PET-OMat-S (machine-learned potential) run on CuCdGaS₃ (Cm) finished: isotropic shear modulus μ (Hill approximation) = 25.95 GPa, Hill-averaged Young's modulus = 68.72 GPa, νH = 0.324, aggregate compressional wave velocity VP = 4.729 km s⁻¹, transverse elastic wave velocity in the polycrystal = 2.414 km s⁻¹, θD from the mean sound velocity = 290.7 K
PBEsol run on Ga2TeSe4 (I4/m) finished: hole effective mass (harmonic mean over directions) = 0.894 mₑ, isotropic shear modulus μ (Hill approximation) = 21.17 GPa, Hill-averaged Young's modulus = 48.67 GPa, second-order elastic constant C11 = 51.64 GPa, second-order elastic constant C12 = -4.46 GPa, second-order elastic constant C13 = 10.88 GPa
r2SCAN run on In4N2PAs (P3m1), neutral N-on-P antisite, 32-atom cell finished: electronic density of states near the Fermi level (within about 0.4 eV) = 0.093 states/eV per atom
HSEsol run on InCu₃O₂ (110) (Cmce), t_film = 9.2 Å finished: E_vac − E_CBM = 4.0 eV